{"compound": "Sc3TaC4", "space_group": "Pm-3m", "system": "dilute O solute", "method": "r2SCAN", "solution energy of O on the C site [eV]": -8.22, "ΔH_sol(O on C site) at saturation [eV]": -1.73, "volume change per O atom substituting for C [Å³]": -3.1}
{"compound": "HfMoC2", "space_group": "R3m", "system": "dilute O solute", "method": "r2SCAN", "solution energy of O on the C site [eV]": -2.62, "ΔH_sol(O on C site) at saturation [eV]": 2.10, "volume change per O atom substituting for C [Å³]": 0.9}